DFT results

crystal; symmetry; case; method; remark; result
S2 Se4 Ti3; P-3m1; lattice fixed to that of Ge3S2Se4; rVV10; without LO-TO splitting; maximum zone-center phonon frequency (no LO-TO splitting) 318 cm^-1
Al3 Ta2; P4/m; -; r²SCAN-L; -; near-Fermi-level density of states (DOS, window half-width ≈ 0.2 eV) 0.433 states/eV per atom
Zr4MoAl3; I4/mmm; -; hybrid DFT (HSE06); -; calculated bandgap 0.00 eV
Mg1 Se4 Tl2; R-3m; -; r²SCAN+D3(BJ); -; lowest zone-centre optic mode frequency (negative when imaginary) 20.25 cm^-1
Au2 In1 Pd1 Sb1; P3m1; -; RPA@r²SCAN; doubtful: it includes the strain energy of another functional's geometry; E_f -0.13 eV/atom
HfTaV4; F-43m; -; HISS+SOC; -; calculated bandgap 0.00 eV
Ga4 In1 P2 Sb3; R3m; P = 4 GPa; DFT (r2SCAN); -; lowest zone-centre optic mode frequency (negative when imaginary) 33.46 cm^-1
Cu4 Si1; I4/m; uniaxial [001] strain of +2.25%; r²SCAN+rVV10; -; "near-Fermi-level density of states (DOS, window half-width ≈ 0.2 eV) 0.253 states/eV per atom; E(ε) − E(0) 2.125 meV/atom; axial stress under uniaxial loading (tensile positive) 2.915 GPa"
Cl1 H1 Na2 O1; P21/m; -; DSH; -; calculated bandgap 8.31 eV
Pb1 S4 Sr3; P4/mmm; -; SevenNet-l3i5 (machine-learned potential); without LO-TO splitting; maximum zone-center phonon frequency (no LO-TO splitting) 226 cm^-1
Al1 B4 Zr1; Pmmm; periodic 1/1 multilayer; optB86b-vdW; -; E_f -0.48 eV/atom
Hf3Ru; Immm; -; hybrid DFT (HSE06); without LO-TO splitting; maximum zone-center phonon frequency (no LO-TO splitting) 196 cm^-1